formula; method; remark; Γ_hop per path for step descent at 25 °C [s⁻¹]; Γ_hop per path for step descent at 100 °C [s⁻¹]; Γ_hop per path for step descent at 250 °C [s⁻¹]; Γ_hop per path for step descent at 400 °C [s⁻¹]
single Cu adatom at an Al-substituted A-type step of Cu(111), with every second edge atom replaced by Al; transition-state theory on r2SCAN+rVV10; "this method missed its lab check on barriers; the added element's arrangement is assumed"; 48000; 1.7e+06; 9.7e+07; 9.1e+08